When As at an interstitial site in MgZnSe2 (P-4m2, No. 115) (alloy with ordered site occupancies) is calculated with r2SCAN+rVV10 (remark: the guest may have taken a host atom's site), the shortest As–Se separation, defect charge +3 is 2.45 Å and the shortest As–Se separation, defect charge +2 is 2.45 Å.